Simulation summary

With r2SCAN meta-GGA, we obtain for Mo segregated at the Σ7 (21$\bar{3}$0)[0001] symmetric tilt grain boundary in hcp Ru (most favorable segregation site, 1 solute per 0.61 nm²) a distance from the Mo solute to the nearest Ru atom of 2.64 Å, a Bader charge of the Mo solute of 0.82 e, a m$_{Hirshfeld}$ of the Mo solute of 0.00 μB and a Mo solute Voronoi volume of 16.6 Å³.